Calculated properties

Formula & Space group & Case & Method & Remark & Result \\
\hline
Ba$_2$SbSnP & P2$_1$/m & (0 1 0) slab, thickness t = 4.6 Å & HSEsol & - & calculated band gap 0.8 eV \\
PuRh$_3$ & R$\bar{3}$m & - & PBEsol+D3(BJ) & doubtful: a missing or small moment may come from starting with too little spin, or none & density of states within about 0.4 eV of the Fermi level 3.356 states/eV per atom \\
KAgInCl$_6$ & C2 & (1 0 0) slab, thickness t = 13.8 Å & HSE06 hybrid DFT & doubtful: it includes the strain energy of another functional's geometry & surface energy 0.1 J/m² \\
Sc$_2$HfIr$_9$ & P4/mmm & Pt at the Ir position (site 1 of 4), site fraction 1/18 & r2SCAN meta-GGA & - & density of states within about 0.4 eV of the Fermi level 0.828 states/eV per atom \\
theta-Al$_2$O$_3$ & - & Ag at the Al position (6-fold site), site fraction 1/12 & DD-RSH-CAM & - & calculated gap between filled and empty levels 4.586 eV; net spin moment of the cell 2 μB; largest spin moment on one atom 0.814 μB \\
ordered CdS$_{0.5}$Se$_{0.5}$ & Pmmn & - & DFT (PBEsol) & - & volume 21 Å³ per atom \\
Nb$_2$Mo$_2$CN$_3$ & P2/m & (1 1 0) slab, thickness t = 12.7 Å & HSEsol & doubtful: it includes the strain energy of another functional's geometry & surface energy 2.8 J/m² \\
LiTlZnSe$_2$ & C2/m & (0 1 0) slab, thickness t = 6.2 Å & HSE12+SOC & - & calculated band gap 2.7 eV \\
Rh2ZnIn5 & P42/m & (001) surface, 10.7 Å film & HSE06 hybrid DFT & - & work function 4.3 eV \\
BaNi$_2$Ge & P6$_3$/mmc & - & PET-OMat-S (machine-learned potential) & - & bulk modulus 64 GPa \\
Ru$_2$CoAg & P3m1 & (11$\bar{2}$0) slab, thickness t = 5.4 Å & r2SCAN meta-GGA & - & calculated band gap 0.0 eV \\
L12 TaRh$_3$ & - & Mn at the Rh position, site fraction 1/24 & r2SCAN meta-GGA & - & substitution energy 0.5 eV \\
NaSr$_2$LaS$_4$ & P2/m & neutral S-site vacancy (next to 1 La, 2 Na and 3 Sr), supercell size: 32 atoms & r2SCAN meta-GGA & - & mean outward shift of the defect site's first shell of neighbours 0.128 Å; largest shift of a host atom 0.195 Å \\
MnIn & P4/mmm & - & r2SCAN meta-GGA & - & density of states within about 0.4 eV of the Fermi level 0.594 states/eV per atom; spin polarisation near the Fermi level -43.81 %; largest spin moment on one atom 3.980 μB \\
TiW$_7$ & P$\bar{4}$m2 & Nb at the Ti position, site fraction 1/4 & HSE06 hybrid DFT & - & density of states within about 0.4 eV of the Fermi level 0.502 states/eV per atom \\
Ti2Sn & P63/mmc & Pd substituting for Sn, 16.7% Pd & r2SCAN meta-GGA & - & density of states within about 0.4 eV of the Fermi level 0.969 states/eV per atom \\